DFT results

hexagonal Ca2PdGe3 [P6/mmm] | DFT (r2SCAN) | r2SCAN resistivity of a square wire of width 8 nm at room temperature, including any spin-orbit correction: 37.2 μΩ·cm | Drude relaxation time at room temperature (r2SCAN, with any spin-orbit correction): 14.0 fs | r2SCAN Ziman electron-phonon resistivity at 77 K, SOC-corrected where applicable: 5.40 μΩ·cm | r2SCAN plasma energy including any spin-orbit correction: 3.39 eV | r2SCAN phonon-limited temperature coefficient of resistivity α at room temperature with any correction for spin-orbit coupling: 0.356 % per K | maximum-to-minimum directional resistivity ratio from r2SCAN with any spin-orbit coupling correction: 1.35
orthorhombic NbCu [Cmcm] | DFT (r2SCAN) | r2SCAN resistivity of a square wire of width 8 nm at room temperature, including any spin-orbit correction: 21.9 μΩ·cm | Drude relaxation time at room temperature (r2SCAN, with any spin-orbit correction): 5.7 fs | r2SCAN Ziman electron-phonon resistivity at 77 K, SOC-corrected where applicable: 4.50 μΩ·cm | r2SCAN plasma energy including any spin-orbit correction: 5.56 eV | r2SCAN phonon-limited temperature coefficient of resistivity α at room temperature with any correction for spin-orbit coupling: 0.359 % per K | ratio of the largest to the smallest principal resistivity: 3.41
δ′-Ti2N | DFT (r2SCAN) | r2SCAN resistivity of a square wire of width 8 nm at room temperature, including any spin-orbit correction: 50.6 μΩ·cm | electron momentum relaxation time at room temperature (Drude model): 13.4 fs | r2SCAN Ziman electron-phonon resistivity at 77 K, SOC-corrected where applicable: 3.97 μΩ·cm | plasma energy ħω_p (r2SCAN): 3.09 eV | r2SCAN phonon-limited temperature coefficient of resistivity α at room temperature with any correction for spin-orbit coupling: 0.418 % per K | maximum-to-minimum directional resistivity ratio from r2SCAN with any spin-orbit coupling correction: 1.30
trigonal Cu8In [P-31m], spin-orbit: if heavy | DFT (r2SCAN) | r2SCAN resistivity of a square wire of width 8 nm at room temperature, including any spin-orbit correction: 10.3 μΩ·cm
hexagonal Ti3GaC2 [P6_3/mmc], spin-orbit: if heavy | DFT (r2SCAN) | r2SCAN resistivity of a square wire of width 8 nm at room temperature, including any spin-orbit correction: 24.4 μΩ·cm
orthorhombic Sc5Pd2 [Cccm] | DFT (r2SCAN) | r2SCAN resistivity of a square wire of width 8 nm at room temperature, including any spin-orbit correction: 102.3 μΩ·cm | electron momentum relaxation time at room temperature (Drude model): 9.5 fs | r2SCAN Ziman electron-phonon resistivity at 77 K, SOC-corrected where applicable: 17.30 μΩ·cm | plasma energy ħω_p (r2SCAN): 2.28 eV | r2SCAN phonon-limited temperature coefficient of resistivity α at room temperature with any correction for spin-orbit coupling: 0.356 % per K | maximum-to-minimum directional resistivity ratio from r2SCAN with any spin-orbit coupling correction: 1.68
orthorhombic MgSc2S3 [Immm], spin-orbit: if heavy | DFT (r2SCAN) | r2SCAN resistivity of a square wire of width 8 nm at room temperature, including any spin-orbit correction: 34.5 μΩ·cm
rhombohedral TiVC2 [R-3m] | DFT (r2SCAN) | r2SCAN resistivity of a square wire of width 8 nm at room temperature, including any spin-orbit correction: 38.8 μΩ·cm | Drude relaxation time at room temperature (r2SCAN, with any spin-orbit correction): 7.7 fs | r2SCAN Ziman electron-phonon resistivity at 77 K, SOC-corrected where applicable: 1.85 μΩ·cm | r2SCAN plasma energy including any spin-orbit correction: 4.85 eV | temperature coefficient of the phonon-limited resistivity at room temperature: 0.465 % per K | maximum-to-minimum directional resistivity ratio from r2SCAN with any spin-orbit coupling correction: 1.16
rhombohedral In3Se2 [R-3m] | DFT (r2SCAN) | r2SCAN resistivity of a square wire of width 8 nm at room temperature, including any spin-orbit correction: 71.4 μΩ·cm | electron momentum relaxation time at room temperature (Drude model): 8.76 fs | r2SCAN Ziman electron-phonon resistivity at 77 K, SOC-corrected where applicable: 8.97 μΩ·cm | plasma energy ħω_p (r2SCAN): 3.62 eV | r2SCAN phonon-limited temperature coefficient of resistivity α at room temperature with any correction for spin-orbit coupling: 0.343 % per K | maximum-to-minimum directional resistivity ratio from r2SCAN with any spin-orbit coupling correction: 1.08
orthorhombic Er2CuSe [Cmcm] | DFT (r2SCAN) | r2SCAN resistivity of a square wire of width 8 nm at room temperature, including any spin-orbit correction: 44.4 μΩ·cm | Drude relaxation time at room temperature (r2SCAN, with any spin-orbit correction): 10.3 fs | r2SCAN Ziman electron-phonon resistivity at 77 K, SOC-corrected where applicable: 9.85 μΩ·cm | plasma energy ħω_p (r2SCAN): 3.14 eV | r2SCAN phonon-limited temperature coefficient of resistivity α at room temperature with any correction for spin-orbit coupling: 0.345 % per K | maximum-to-minimum directional resistivity ratio from r2SCAN with any spin-orbit coupling correction: 3.90
tetragonal LiSc3O4 [I4/mmm], spin-orbit: if heavy | DFT (r2SCAN) | r2SCAN resistivity of a square wire of width 8 nm at room temperature, including any spin-orbit correction: 24.6 μΩ·cm
rhombohedral Ti3N [R-3c] | DFT (r2SCAN) | r2SCAN resistivity of a square wire of width 8 nm at room temperature, including any spin-orbit correction: 62.5 μΩ·cm | Drude relaxation time at room temperature (r2SCAN, with any spin-orbit correction): 7.8 fs | r2SCAN Ziman electron-phonon resistivity at 77 K, SOC-corrected where applicable: 7.65 μΩ·cm | r2SCAN plasma energy including any spin-orbit correction: 2.79 eV | r2SCAN phonon-limited temperature coefficient of resistivity α at room temperature with any correction for spin-orbit coupling: 0.407 % per K | maximum-to-minimum directional resistivity ratio from r2SCAN with any spin-orbit coupling correction: 2.00
cubic perovskite BaNbO3 [Pm-3m] | DFT (r2SCAN) | r2SCAN resistivity of a square wire of width 8 nm at room temperature, including any spin-orbit correction: 20.6 μΩ·cm | Drude relaxation time at room temperature (r2SCAN, with any spin-orbit correction): 22.6 fs | phonon-limited electrical resistivity at 77 K from the Ziman formula: 0.51 μΩ·cm | r2SCAN plasma energy including any spin-orbit correction: 4.67 eV | r2SCAN phonon-limited temperature coefficient of resistivity α at room temperature with any correction for spin-orbit coupling: 0.504 % per K | maximum-to-minimum directional resistivity ratio from r2SCAN with any spin-orbit coupling correction: 1.00
hexagonal V2CuC [P6_3/mmc] | DFT (r2SCAN) | r2SCAN resistivity of a square wire of width 8 nm at room temperature, including any spin-orbit correction: 36.6 μΩ·cm | Drude relaxation time at room temperature (r2SCAN, with any spin-orbit correction): 7.4 fs | r2SCAN Ziman electron-phonon resistivity at 77 K, SOC-corrected where applicable: 5.25 μΩ·cm | plasma energy ħω_p (r2SCAN): 4.13 eV | r2SCAN phonon-limited temperature coefficient of resistivity α at room temperature with any correction for spin-orbit coupling: 0.391 % per K | maximum-to-minimum directional resistivity ratio from r2SCAN with any spin-orbit coupling correction: 1.66
hexagonal Ti2InC [P6_3/mmc] | DFT (r2SCAN) | r2SCAN resistivity of a square wire of width 8 nm at room temperature, including any spin-orbit correction: 18.1 μΩ·cm | Drude relaxation time at room temperature (r2SCAN, with any spin-orbit correction): 31.7 fs | r2SCAN Ziman electron-phonon resistivity at 77 K, SOC-corrected where applicable: 1.03 μΩ·cm | r2SCAN plasma energy including any spin-orbit correction: 3.62 eV | r2SCAN phonon-limited temperature coefficient of resistivity α at room temperature with any correction for spin-orbit coupling: 0.431 % per K | maximum-to-minimum directional resistivity ratio from r2SCAN with any spin-orbit coupling correction: 4.91
Pd5InAs [P4/mmm] | DFT (r2SCAN) | r2SCAN resistivity of a square wire of width 8 nm at room temperature, including any spin-orbit correction: 40.0 μΩ·cm | electron momentum relaxation time at room temperature (Drude model): 35.8 fs | r2SCAN Ziman electron-phonon resistivity at 77 K, SOC-corrected where applicable: 2.33 μΩ·cm | plasma energy ħω_p (r2SCAN): 3.27 eV | r2SCAN phonon-limited temperature coefficient of resistivity α at room temperature with any correction for spin-orbit coupling: 0.352 % per K | maximum-to-minimum directional resistivity ratio from r2SCAN with any spin-orbit coupling correction: 1.55
orthorhombic Sr3Zn3In2 [Cmcm] | DFT (r2SCAN) | r2SCAN resistivity of a square wire of width 8 nm at room temperature, including any spin-orbit correction: 54.1 μΩ·cm | Drude relaxation time at room temperature (r2SCAN, with any spin-orbit correction): 9.2 fs | r2SCAN Ziman electron-phonon resistivity at 77 K, SOC-corrected where applicable: 12.71 μΩ·cm | r2SCAN plasma energy including any spin-orbit correction: 2.99 eV | r2SCAN phonon-limited temperature coefficient of resistivity α at room temperature with any correction for spin-orbit coupling: 0.343 % per K | maximum-to-minimum directional resistivity ratio from r2SCAN with any spin-orbit coupling correction: 3.07
hexagonal Er5Si3 [P6_3/mcm] | DFT (r2SCAN) | r2SCAN resistivity of a square wire of width 8 nm at room temperature, including any spin-orbit correction: 147.9 μΩ·cm | electron momentum relaxation time at room temperature (Drude model): 12.0 fs | r2SCAN Ziman electron-phonon resistivity at 77 K, SOC-corrected where applicable: 20.84 μΩ·cm | plasma energy ħω_p (r2SCAN): 1.92 eV | r2SCAN phonon-limited temperature coefficient of resistivity α at room temperature with any correction for spin-orbit coupling: 0.355 % per K | maximum-to-minimum directional resistivity ratio from r2SCAN with any spin-orbit coupling correction: 1.07
Ni3Sn-type MoRh3 | DFT (r2SCAN) | r2SCAN resistivity of a square wire of width 8 nm at room temperature, including any spin-orbit correction: 26.8 μΩ·cm | Drude relaxation time at room temperature (r2SCAN, with any spin-orbit correction): 10.3 fs | r2SCAN Ziman electron-phonon resistivity at 77 K, SOC-corrected where applicable: 2.42 μΩ·cm | r2SCAN plasma energy including any spin-orbit correction: 4.92 eV | r2SCAN phonon-limited temperature coefficient of resistivity α at room temperature with any correction for spin-orbit coupling: 0.374 % per K | maximum-to-minimum directional resistivity ratio from r2SCAN with any spin-orbit coupling correction: 1.02
cubic La3CdO [Pm-3m], spin-orbit: if heavy | DFT (r2SCAN) | r2SCAN resistivity of a square wire of width 8 nm at room temperature, including any spin-orbit correction: 40.5 μΩ·cm
monoclinic Zr2NbC2 [C2/m] | DFT (r2SCAN) | r2SCAN resistivity of a square wire of width 8 nm at room temperature, including any spin-orbit correction: 47.0 μΩ·cm | Drude relaxation time at room temperature (r2SCAN, with any spin-orbit correction): 11.0 fs | r2SCAN Ziman electron-phonon resistivity at 77 K, SOC-corrected where applicable: 4.07 μΩ·cm | r2SCAN plasma energy including any spin-orbit correction: 3.32 eV | r2SCAN phonon-limited temperature coefficient of resistivity α at room temperature with any correction for spin-orbit coupling: 0.431 % per K | maximum-to-minimum directional resistivity ratio from r2SCAN with any spin-orbit coupling correction: 1.48
Ti5O2 [C2/m], spin-orbit: if heavy | DFT (r2SCAN) | r2SCAN resistivity of a square wire of width 8 nm at room temperature, including any spin-orbit correction: 42.4 μΩ·cm
orthorhombic Zr3AlN [Cmcm] | DFT (r2SCAN) | r2SCAN resistivity of a square wire of width 8 nm at room temperature, including any spin-orbit correction: 21.6 μΩ·cm | Drude relaxation time at room temperature (r2SCAN, with any spin-orbit correction): 11.1 fs | r2SCAN Ziman electron-phonon resistivity at 77 K, SOC-corrected where applicable: 3.80 μΩ·cm | r2SCAN plasma energy including any spin-orbit correction: 3.73 eV | r2SCAN phonon-limited temperature coefficient of resistivity α at room temperature with any correction for spin-orbit coupling: 0.389 % per K | maximum-to-minimum directional resistivity ratio from r2SCAN with any spin-orbit coupling correction: 7.54
Ti5Ge3 [P63/mcm] | DFT (r2SCAN) | r2SCAN resistivity of a square wire of width 8 nm at room temperature, including any spin-orbit correction: 46.1 μΩ·cm | Drude relaxation time at room temperature (r2SCAN, with any spin-orbit correction): 15.3 fs | r2SCAN Ziman electron-phonon resistivity at 77 K, SOC-corrected where applicable: 6.84 μΩ·cm | r2SCAN plasma energy including any spin-orbit correction: 2.38 eV | r2SCAN phonon-limited temperature coefficient of resistivity α at room temperature with any correction for spin-orbit coupling: 0.381 % per K | ratio of the largest to the smallest principal resistivity: 2.02
tetragonal Ca2Zn7Ga [P-4m2] | DFT (r2SCAN) | r2SCAN resistivity of a square wire of width 8 nm at room temperature, including any spin-orbit correction: 22.7 μΩ·cm | Drude relaxation time at room temperature (r2SCAN, with any spin-orbit correction): 7.4 fs | r2SCAN Ziman electron-phonon resistivity at 77 K, SOC-corrected where applicable: 3.08 μΩ·cm | r2SCAN plasma energy including any spin-orbit correction: 6.48 eV | r2SCAN phonon-limited temperature coefficient of resistivity α at room temperature with any correction for spin-orbit coupling: 0.349 % per K | maximum-to-minimum directional resistivity ratio from r2SCAN with any spin-orbit coupling correction: 1.53
orthorhombic Sr5Zn6 [Cmmm] | DFT (r2SCAN) | r2SCAN resistivity of a square wire of width 8 nm at room temperature, including any spin-orbit correction: 35.5 μΩ·cm | Drude relaxation time at room temperature (r2SCAN, with any spin-orbit correction): 8.0 fs | r2SCAN Ziman electron-phonon resistivity at 77 K, SOC-corrected where applicable: 8.91 μΩ·cm | r2SCAN plasma energy including any spin-orbit correction: 3.81 eV | r2SCAN phonon-limited temperature coefficient of resistivity α at room temperature with any correction for spin-orbit coupling: 0.343 % per K | ratio of the largest to the smallest principal resistivity: 3.50
monoclinic Sc6S5 [C2/m] | DFT (r2SCAN) | r2SCAN resistivity of a square wire of width 8 nm at room temperature, including any spin-orbit correction: 94.4 μΩ·cm | Drude relaxation time at room temperature (r2SCAN, with any spin-orbit correction): 12.9 fs | phonon-limited electrical resistivity at 77 K from the Ziman formula: 7.58 μΩ·cm | r2SCAN plasma energy including any spin-orbit correction: 2.44 eV | r2SCAN phonon-limited temperature coefficient of resistivity α at room temperature with any correction for spin-orbit coupling: 0.384 % per K | maximum-to-minimum directional resistivity ratio from r2SCAN with any spin-orbit coupling correction: 1.08
VB3 [C2/m] | DFT (r2SCAN) | r2SCAN resistivity of a square wire of width 8 nm at room temperature, including any spin-orbit correction: 32.0 μΩ·cm | Drude relaxation time at room temperature (r2SCAN, with any spin-orbit correction): 35.8 fs | r2SCAN Ziman electron-phonon resistivity at 77 K, SOC-corrected where applicable: 0.36 μΩ·cm | r2SCAN plasma energy including any spin-orbit correction: 3.09 eV | r2SCAN phonon-limited temperature coefficient of resistivity α at room temperature with any correction for spin-orbit coupling: 0.574 % per K | maximum-to-minimum directional resistivity ratio from r2SCAN with any spin-orbit coupling correction: 2.95
tetragonal Cu3BSe4 [I-42m] | DFT (r2SCAN) | r2SCAN resistivity of a square wire of width 8 nm at room temperature, including any spin-orbit correction: 51.6 μΩ·cm | electron momentum relaxation time at room temperature (Drude model): 15.7 fs | r2SCAN Ziman electron-phonon resistivity at 77 K, SOC-corrected where applicable: 5.37 μΩ·cm | plasma energy ħω_p (r2SCAN): 3.10 eV | r2SCAN phonon-limited temperature coefficient of resistivity α at room temperature with any correction for spin-orbit coupling: 0.374 % per K | maximum-to-minimum directional resistivity ratio from r2SCAN with any spin-orbit coupling correction: 1.31
NbMo [Cmmm] | DFT (r2SCAN) | r2SCAN resistivity of a square wire of width 8 nm at room temperature, including any spin-orbit correction: 12.0 μΩ·cm | electron momentum relaxation time at room temperature (Drude model): 13.8 fs | r2SCAN Ziman electron-phonon resistivity at 77 K, SOC-corrected where applicable: 0.63 μΩ·cm | plasma energy ħω_p (r2SCAN): 8.17 eV | r2SCAN phonon-limited temperature coefficient of resistivity α at room temperature with any correction for spin-orbit coupling: 0.377 % per K | maximum-to-minimum directional resistivity ratio from r2SCAN with any spin-orbit coupling correction: 1.07
Y4GeS3 [R-3m] | DFT (r2SCAN) | r2SCAN resistivity of a square wire of width 8 nm at room temperature, including any spin-orbit correction: 62.9 μΩ·cm | Drude relaxation time at room temperature (r2SCAN, with any spin-orbit correction): 9.4 fs | r2SCAN Ziman electron-phonon resistivity at 77 K, SOC-corrected where applicable: 6.80 μΩ·cm | r2SCAN plasma energy including any spin-orbit correction: 3.56 eV | r2SCAN phonon-limited temperature coefficient of resistivity α at room temperature with any correction for spin-orbit coupling: 0.361 % per K | ratio of the largest to the smallest principal resistivity: 1.36
cubic Nb3Al2C [P4_132] | DFT (r2SCAN) | r2SCAN resistivity of a square wire of width 8 nm at room temperature, including any spin-orbit correction: 121.9 μΩ·cm | electron momentum relaxation time at room temperature (Drude model): 15.6 fs | r2SCAN Ziman electron-phonon resistivity at 77 K, SOC-corrected where applicable: 7.55 μΩ·cm | plasma energy ħω_p (r2SCAN): 2.09 eV | r2SCAN phonon-limited temperature coefficient of resistivity α at room temperature with any correction for spin-orbit coupling: 0.399 % per K | maximum-to-minimum directional resistivity ratio from r2SCAN with any spin-orbit coupling correction: 1.00